{"compound": "α-cristobalite SiO2(101) with 4.9 single silanols per nm²", "system": "Sb atom (in C8H23OSb2Si2; bonded to O and Sb, and to O of the surface) of the adsorbed product of the step O-Sb(OEt)2* + Sb(SiMe3)3 → O-Sb(OEt)(Sb(SiMe3)2)* + SiMe3(OEt) (earlier: Sb(OEt)3 binds at O-H and loses OEt as EtOH), coverage 0.61 per nm²", "method": "r2SCAN ΔSCF on r2SCAN+rVV10 geometries", "remark": "its lab check passed, but had no case like this; its calibration, in a metal, may not carry over; the product may have lower forms; less sure, as electrons probably drifted into a level that the hole pulls down", "core-level Sb 3d5/2 binding energy (from the vacuum level of the adsorbate-free surface, calibrated to one measured line) [eV]": 535.48}